First-principles data

At the r2SCAN meta-GGA level, BaSrHfTiO6 in Cm (+2% uniaxial strain along [001]) shows a mean electron mass of 0.72 electron masses.
According to DFT (PBE), Ga2InO6Sc in R3 (remark: doubtful: it includes the strain energy of another functional's geometry) has an energy of formation of -2.1 eV per atom.
At the PBE+D3(BJ) level, 1T-hafnium diselenide in P-3m1 (+3% biaxial strain in (0001), no Poisson relaxation) (remark: without LO-TO splitting) shows a top optical phonon of 205 cm⁻¹.
At the DFT (PBE) level, AuCuO2 in R-3m (at 2 gigapascals) shows a calculated band gap of 0.0 eV.
At the PBE+U level, Mn2Na6O7 in Pc shows an energy of formation of -1.8 eV per atom.
According to r2SCAN meta-GGA, La8Ni2O17V2 in C2 has a largest spin moment on one atom of 1.810 μB.
According to DFT (PBEsol), C7NbTa6 in R-3m (at 9 gigapascals) has a density of states within about 0.4 eV of the Fermi level of 0.304 states/eV per atom.
At the HSE06@PBE level, a sheet of ZrPI shows a calculated smallest direct gap of 2.857 eV.
At the r2SCAN meta-GGA level, Ba3HfO9Ti2 in Cmmm shows a density of 6.883 g/cm³, a mean distance to the nearest neighbour of 2.156 Å, a lattice constant a of 5.725 Å, a lattice constant b of 17.17 Å, a lattice constant c of 4.075 Å and a mean distance from the Hf site to its 6 nearest neighbours of 2.076 Å.
At the vdW-DF-cx level, delta-MoN in P63mc (remark: doubtful: it includes the strain energy of another functional's geometry) shows an energy of formation of -0.7 eV per atom. In the lab, MoN (phase not stated) shows a formation enthalpy of -17 kcal/mol.
According to DFT (PBEsol), BrF2NTi2 in Pmmm has a volume of 14 Å³ per atom.
According to DFT (PBEsol), BrCl4Na5 in I4/mmm has an energy of formation of -1.8 eV per atom.
According to DFT (PBEsol), FePt3 in P4/mmm (uniaxially strained by +1.6% along [001], zero transverse strain) has a calculated band gap of 0.0 eV.
According to AM05, Au3CuSn4 in P-3m1 (biaxially strained by -1% in the (0001) plane) has a density of states at the Fermi level of 0.336 states/eV per atom, an energy relative to the unstrained cell of 1.787 meV/atom and a mean in-plane stress, positive in tension of -1.573 GPa.
At the DFT (PBEsol) level, MnZnS2 in Cm (+0.75% biaxial strain in the (001) plane) (remark: doubtful) shows a mean electron mass of 1.87 electron masses.
According to CHGNet 0.3.0 (machine-learned potential), GeSi3 in P3m1 (-3% biaxial strain in the (0001) plane) has a volume of 21 Å³ per atom.